First-principles data

Task: estimate the HSE06 on r²SCAN geometries result for an O atom (bonded to 3 Ga; 2.92 Å from the defect) at interstitial H (charge -1; as a hydroxyl; nearest metals Ga at 2.4 Å, Ga at 2.6 Å, Ga at 2.7 Å, Ga at 2.7 Å and Ga at 2.8 Å) in amorphous In-Ga-O with In:Ga = 1:5 (remark: such values missed their lab check; a learned potential made the glass; metals trap two of the electrons, and in HSE06 such forms are almost never as stable as charge +1; the sign means little, as η is near 1).
Answer: ¹⁷O quadrupole coupling C_Q (eQV_zz/h) -5.53 MHz

Task: estimate the LAK on r²SCAN geometries result for an O atom (bonded to 1 Ga and 2 Zn; 3.71 Å from the defect) at interstitial H (charge -1; as a hydroxyl; nearest metals Zn at 2.3 Å, Zn at 2.5 Å, Ga at 2.6 Å, Ga at 2.6 Å and Zn at 2.7 Å) in amorphous In-Ga-Zn oxide (In:Ga:Zn = 1:3:6) (remark: such values missed their lab check; a learned potential made the glass; it may ionize in a larger cell; metals trap two of the electrons, and in HSE06 such forms are almost never as stable as charge +1).
Answer: ¹⁷O quadrupole coupling C_Q (eQV_zz/h) 4.78 MHz

Q: What does DFT-r2SCAN give for an O atom (bonded to 3 In and 1 Zn; 2.54 Å from the defect) at interstitial H (charge -1; as H on metal; nearest metals Zn at 2.0 Å, In at 2.0 Å, Zn at 2.0 Å, Zn at 2.3 Å and Zn at 3.1 Å) in amorphous In-Zn-O with In:Zn = 2:1 (remark: such values missed their lab check; a learned potential made the glass; it may ionize in a larger cell; usually not the lowest form at this charge)?
A: The ¹⁷O quadrupole coupling C_Q (eQV_zz/h) is -2.77 MHz and the η_Q is 0.71.

Q: What does DFT-r2SCAN give for an O atom (bonded to 3 In and 1 Zn; 3.13 Å from the defect) at interstitial H (charge +1; as a hydroxyl; nearest metals Zn at 2.3 Å, Zn at 2.5 Å, Zn at 2.5 Å, Zn at 2.6 Å and Ga at 2.8 Å) in amorphous In-Ga-Zn oxide (In:Ga:Zn = 2:1:3) (remark: such values missed their lab check; a learned potential made the glass)?
A: The ¹⁷O quadrupole coupling C_Q (eQV_zz/h) is 3.71 MHz and the η_Q is 0.63.

Task: estimate the DFT-r2SCAN result for an O atom (bonded to 2 Ga and 2 Zn; 3.94 Å from the defect) at an O vacancy holding one H (charge -1; as H on metal; the missing O was bonded to 3 Ga; nearest metals Ga at 1.5 Å, Ga at 2.0 Å, Zn at 2.7 Å, Ga at 2.8 Å and Zn at 3.4 Å) in amorphous Ga-Zn-O with Ga:Zn = 2:1 (remark: such values missed their lab check; a learned potential made the glass; metals trap two of the electrons).
Answer: ¹⁷O quadrupole coupling C_Q (eQV_zz/h) -3.47 MHz and η_Q 0.47

Q: What does LAK on r²SCAN geometries give for an O atom (bonded to 3 In and 1 Zn; 2.84 Å from the defect) at an O vacancy (charge 0; the missing O was bonded to 2 In and 2 Zn; nearest metals Zn at 1.7 Å, In at 1.9 Å, In at 2.3 Å, Zn at 2.3 Å and Zn at 2.9 Å) in amorphous In-Zn-O with In:Zn = 1:5 (remark: such values missed their lab check; a learned potential made the glass; it may ionize in a larger cell)?
A: The ¹⁷O quadrupole coupling C_Q (eQV_zz/h) is 2.56 MHz.

Q: What does LAK on r²SCAN geometries give for an O atom (bonded to 2 In, 1 Ga and 1 Zn at 1.97 to 2.33 Å) in a-In–Ga–Zn–O with cation ratio In:Ga:Zn = 5:1:3 (undefected host, quenched structure no. 5) (remark: such values missed their lab check; a learned potential made the glass)?
A: The ¹⁷O quadrupole coupling C_Q (eQV_zz/h) is 2.17 MHz.

Task: estimate the r²SCAN with semicore states result for an O atom (bonded to 3 Ga at 1.87 to 1.98 Å) in amorphous Ga-Zn-O with Ga:Zn = 5:1 (undefected host, quenched structure no. 7) (remark: such values missed their lab check; a learned potential made the glass).
Answer: ¹⁷O quadrupole coupling C_Q (eQV_zz/h) 4.43 MHz

Task: estimate the HSE06 on r²SCAN geometries result for an O atom (bonded to 2 In and 2 Ga; to 1 In and 2 Ga without the defect; 2.00 Å from the defect) at an O vacancy with one H 3.6 Å away (charge -1; as H on metal; the missing O was bonded to 1 In and 2 Ga; the metals nearest to the vacant site are In at 1.5 Å, Ga at 1.7 Å, In at 2.5 Å, Ga at 3.0 Å and Ga at 3.3 Å) in amorphous In-Ga-O with In:Ga = 1:2 (remark: such values missed their lab check; a learned potential made the glass; metals trap two of the electrons, and in HSE06 such forms are almost never as stable as charge +1).
Answer: ¹⁷O quadrupole coupling C_Q (eQV_zz/h) -2.95 MHz

Task: estimate the DFT-r2SCAN result for an O atom (bonded to 1 In and 2 Ga; 2.32 Å from the defect) at interstitial H (charge -1; as a hydroxyl; nearest metals In at 2.4 Å, Ga at 2.4 Å, In at 2.6 Å, In at 2.6 Å and In at 3.1 Å) in amorphous In-Ga-O with In:Ga = 2:1 (remark: such values missed their lab check; a learned potential made the glass; metals trap two of the electrons, and in HSE06 such forms are almost never as stable as charge +1; includes a lasting rearrangement of the glass).
Answer: ¹⁷O quadrupole coupling C_Q (eQV_zz/h) 5.89 MHz and η_Q 0.26

Q: What does HSE06 on r²SCAN geometries give for an O atom (bonded to 4 Zn; 3.61 Å from the defect) at an O vacancy holding one H (charge -1; as H on metal; the missing O was bonded to 2 Ga and 1 Zn; nearest metals Ga at 1.4 Å, Ga at 1.6 Å, Zn at 1.7 Å, Zn at 3.2 Å and Zn at 3.3 Å) in amorphous Ga-Zn oxide (Ga:Zn = 1:5) (remark: such values missed their lab check; a learned potential made the glass; it may ionize in a larger cell; metals trap two of the electrons, and in HSE06 such forms are almost never as stable as charge +1)?
A: The ¹⁷O quadrupole coupling C_Q (eQV_zz/h) is 4.69 MHz.

Q: What does HSE06 on r²SCAN geometries give for an O atom (bonded to 1 In and 3 Zn; 3.00 Å from the defect) at interstitial H (charge +1; as a hydroxyl; nearest metals In at 2.6 Å, In at 2.6 Å, In at 2.8 Å, Zn at 2.9 Å and Zn at 3.1 Å) in amorphous In-Zn-O with In:Zn = 1:1 (remark: such values missed their lab check; a learned potential made the glass)?
A: The ¹⁷O quadrupole coupling C_Q (eQV_zz/h) is -1.68 MHz.